Cu (Fm-3m), solute W on the (111) surface, unreconstructed, with the A step (close-packed, with a square microfacet), on the vicinal (557) surface with terraces 12.4 Å wide, one W per 7.6 Å of step, with W as an adatom on the terrace, in an hcp hollow; PBEsol; vertical distance above the unrelaxed terrace plane 1.80 Å; nearest W–Cu separation 2.41 Å